Computed values

formula	case	method	length of the breaking C-C bond at the TS [Å]	abs(ν_imag) at the TS, rigid slab [cm-1]	q_ads(TS), net Bader charge [e]	zero-point energy correction to the forward activation energy [eV]
elementary step cyclo-C5* → CCCCC* on the Ru(0001) surface	ring-C5: a ring of bare carbon atoms	rev-vdW-DF2	1.99	392	-1.53	-0.04
dissociation step *CHCO → *CH + *CO on the (111) facet of Rh	-	rev-vdW-DF2	1.59	171	-0.51	-0.06